AuSi2Sb2 in C2/c
functional: PBEsol
Si-site bond length averaged over the 4 nearest neighbours: 2.556 angstrom

SnHfSiO6 in P2, ε = +2% along [010], all other strain components zero
functional: r2SCAN
remark: doubtful: it includes the strain energy of another functional's geometry
energy relative to the unstrained structure: 3.069 meV/atom

FeCo2Ni in P-6m2
functional: EAM (force field)
elastic stiffness c44: 50.94 GPa
Poisson's ratio (Voigt–Reuss–Hill average): 0.347
longitudinal wave speed c_L in a polycrystal: 5.279 km s⁻¹
v_t (polycrystal): 2.558 km s⁻¹
Debye temperature from elastic constants: 383.1 K

Cd5Zn3Te8 in Cm
functional: PBE
Zn-site bond length averaged over the 4 nearest neighbours: 2.701 angstrom

In3GaTe4, sheet, biaxial in-plane strain ε = +4.5%
functional: PBE
average electron effective mass: 0.14 m_0

Cu5Pt3Ni2 in P2/m
functional: EAM (force field)
remark: doubtful: it relaxed to a cell whose proportions differ from the given one's by over 8%
K_0: 172 GPa

wurtzite SiGe in P6_3mc
functional: r2SCAN
E_f: 0.03 eV per atom

CoCrSbO6 in P4_2nm
functional: PBE+U
E_f: -1.75 eV per atom